DFT results

Crystal & Theory & Minimum bond length from adsorbed-species carbon to surface tungsten [Å] & Largest C-C bond length inside the adsorbate [Å] & Length of the longest C-H bond within the adsorbed species [Å] \\
\hline
CHCCHCHC adsorbed on the W (110) facet & rev-vdW-DF2 & 2.03 & 1.44 & 1.10 \\